DFT results

Zn$_2$AlO$_2$(AsO$_4$) (space group Cm); r2SCAN+rVV10; volume: 10 Å³ per atom
ScPtSi (space group Pnma); r2SCAN meta-GGA; volume: 17 Å³ per atom